Simulation summary

compound; space group; functional; remark; result
C1 Nb1 Ti3; Pm-3m, cubic; AM05; -; density of electronic states g(E) within roughly 0.4 eV on either side of the Fermi level 1.085 states/eV per atom
Mo1 Nb1 Se3 Te1; P3m1, trigonal; r2SCAN+rVV10; without LO-TO splitting; highest phonon wavenumber at q = 0 (without LO–TO splitting) 336 1/cm